clean Cu(111) surface, reaction Ru(EtCp)2 → Ru(EtCp)* + EtCp* (Ru(EtCp)2 = bis(ethylcyclopentadienyl)ruthenium) at a full inhibitor layer of 3-hexyne (bound by hexyne → C6H9* + ½ H2; 2.7 per nm²), 1.48 nm² supercell; r2SCAN+rVV10 (remark: not checked against measurements; a surface atom is drawn up, over an unknown barrier; from a constrained structure, not a true saddle); ΔE‡ relative to the separated reactants 3.38 eV; activation barrier from the adsorbed state 4.06 eV; inhibitor-induced shift in transition-state energy (inhibited minus uninhibited surface, each at its best site) 3.52 eV
amorphous SiO2 with 4.1 OH per nm², reaction [C5H15N2Si]* + Ru(tmm)(CO)3 → [C5H15N2Si]Ru(tmm)(CO)2* + CO (Ru(tmm)(CO)3 = tricarbonyl(trimethylenemethane)ruthenium) at a full inhibitor layer of tris(dimethylamino)(methyl)silane (bound by SiMe(NMe2)3 + H* → SiC5H15N2* + C2H7N; 1.4 per nm²), less one molecule per cell,, 1.45 nm² cell; r2SCAN+rVV10 (remark: not checked against measurements; an unconfirmed saddle; one patch of a glass that a learned potential made; the slab has a lower form); ΔE‡ relative to the separated reactants 1.76 eV; activation barrier from the adsorbed state 2.56 eV
hydroxylated m-ZrO2(-111) with 4.5 bridging OH/nm², reaction MoOCl4 → MoOCl3* + Cl*, 1.33 nm² supercell; r2SCAN+rVV10 (remark: this method missed its lab check on barriers); ΔE‡ relative to the separated reactants -1.52 eV
a-Si3N4 with 4.3 NH2/nm² and 4.3 NH/nm², reaction N-[C4H8O]* + Hf(MeCp)2Me(OMe) → N-Hf(MeCp)2(OMe)* + [C4H8O]Me* (Hf(MeCp)2Me(OMe) = methoxo(methyl)bis(methylcyclopentadienyl)hafnium) at a full inhibitor layer of butanal (bound by butanal → C4H8O*; 0.9 per nm²), 1.16 nm² supercell; rev-vdW-DF2//r2SCAN+rVV10 (remark: not checked against measurements; a structure isn't fully relaxed; from a constrained structure, not a true saddle; its edge-sharing tetrahedra may be unusually reactive; one patch of a glass that a learned potential made; the slab has a lower form); ΔE‡ relative to the separated reactants 3.36 eV; activation barrier from the adsorbed state 4.34 eV
clean Mo(110) surface, reaction Mo(PhEt)2 → C16H19Mo* + H* (by C-H scission; Mo(PhEt)2 = bis(ethylbenzene)molybdenum) at a full inhibitor layer of pyridine (bound by pyridine → C5H4N* + ½ H2; 4.6 per nm²), 1.54 nm² supercell; optB88-vdW//r2SCAN+rVV10 (remark: not checked against measurements; a structure isn't fully relaxed); ΔE‡ relative to the separated reactants 1.14 eV; inhibitor-induced shift in transition-state energy (inhibited minus uninhibited surface, each at its best site) 4.00 eV; ΔEr for forming the adsorbed products from the non-interacting reactants 0.56 eV
clean W(110) surface, reaction HfCp(NMe2)3 → C11H22HfN3* + H* (by C-H scission; HfCp(NMe2)3 = (cyclopentadienyl)tris(dimethylamido)hafnium) at a full inhibitor layer of ethanol (bound by EtOH → C2H5O* + ½ H2; 6.7 per nm²), less one molecule per cell,, 1.48 nm² supercell; r2SCAN+rVV10 (remark: not checked against measurements; the inhibitors move aside, over an unknown barrier; the reference layer relaxed to a lower form); ΔE‡ relative to the separated reactants 1.43 eV; activation barrier from the adsorbed state 2.24 eV; inhibitor-induced shift in transition-state energy (inhibited minus uninhibited surface, each at its best site) 4.64 eV
a-HfO2 slab with 6.7 surface OH per nm², reaction HfCl4 → HfCl3* + Cl* at a full inhibitor layer of butylphosphonic acid (bound by BuPO3H2 + OH* → PC4H10O3* + H2O; 3.3 per nm²), less one molecule per cell,, 1.19 nm² supercell; ωB97M-V//r2SCAN+rVV10 (remark: not checked against measurements; an unconfirmed saddle; one patch of a glass that a learned potential made); ΔE‡ relative to the separated reactants -1.88 eV; activation barrier from the adsorbed state 0.20 eV; inhibitor-induced shift in transition-state energy (inhibited minus uninhibited surface, each at its best site) 0.67 eV
a-Al2O3 slab with 7.2 surface OH per nm², reaction O-H* + MoF6 → O-MoF5* + HF at a full inhibitor layer of acetic acid (bound by AcOH + OH* → C2H3O2* + H2O; 5.4 per nm²), less one molecule per cell,, 1.11 nm² supercell; optB88-vdW//r2SCAN+rVV10 (remark: not checked against measurements; one patch of a glass that a learned potential made; the reference layer relaxed to a lower form; the slab has a lower form); ΔE‡ relative to the separated reactants 1.10 eV; activation barrier from the adsorbed state 1.74 eV; inhibitor-induced shift in transition-state energy (inhibited minus uninhibited surface, each at its best site) 2.03 eV; ΔEr for forming the adsorbed products from the non-interacting reactants -0.29 eV; energy of the separated products relative to the separated reactants 0.16 eV
clean TiN(100), reaction RuO4 → RuO3* + O* at a full inhibitor layer of HCOOH (bound by HCOOH → CHO2* + ½ H2; 5.6 per nm²), 1.78 nm² supercell; optB88-vdW//r2SCAN+rVV10 (remark: not checked against measurements; its electronic state is in doubt); ΔE‡ relative to the separated reactants -0.10 eV; inhibitor-induced shift in transition-state energy (inhibited minus uninhibited surface, each at its best site) 5.97 eV
clean Ru(0001) surface, reaction Ru(tmm)(CO)3 → C7H5O3Ru* + H* (by C-H scission; Ru(tmm)(CO)3 = tricarbonyl(trimethylenemethane)ruthenium) at a full inhibitor layer of ethanethiol (bound by EtSH → C2H5S* + ½ H2; 6.3 per nm²), less one molecule per cell,, 1.57 nm² supercell; r2SCAN+rVV10 (remark: not checked against measurements; an unconfirmed saddle; the inhibitors move aside, over an unknown barrier); ΔE‡ relative to the separated reactants 1.72 eV; activation barrier from the adsorbed state 2.23 eV; inhibitor-induced shift in transition-state energy (inhibited minus uninhibited surface, each at its best site) 5.35 eV